Calculated properties

Crystal	Symmetry	Case	Theory	Remark	Mean Fermi velocity v_F [×10⁵ m/s]
RhSr2	Fm-3m, #225	at the r2SCAN equilibrium geometry	LAK	the lattice has imaginary phonons at 295 K in one or more functionals	3.59
B2 IrSc	-	at the r2SCAN equilibrium geometry	LAK	-	7.68
D023 TlPd3	-	at the r2SCAN equilibrium geometry	LAK	-	6.08
hexagonal tungsten monocarbide	P-6m2, #187	at the r2SCAN equilibrium geometry	HSE06	-	6.74
Al2CoY	Cmcm, #63	DFT-r2SCAN optimised structure, a_0 < c_0 < b_0	r2SCAN + spin-orbit coupling	-	3.64
CsCl-type RhIn	Pm-3m	r2SCAN structure	r2SCAN + spin-orbit coupling	the lattice has imaginary phonons at 295 K in one or more functionals	6.96
TaRuB	Pmma	r2SCAN structure, axes b < c < a	PBEsol	-	3.53
AuCu3-type Ga3Lu	-	at the r2SCAN equilibrium geometry	r2SCAN + spin-orbit coupling	-	10.3